Computed values

G0W0 from r²SCAN run on PbLa2Br2 [P-3m1], start: r²SCAN finished: least direct gap by G0W0 from r2SCAN = 0.85 eV, excess of the least direct gap over the band gap by G0W0 from r2SCAN = 0.37 eV
G0W0 from r²SCAN run on GeAsSe [No. 52], start: r²SCAN finished: least direct gap by G0W0 from r2SCAN = 2.33 eV, excess of the least direct gap over the band gap by G0W0 from r2SCAN = 0.08 eV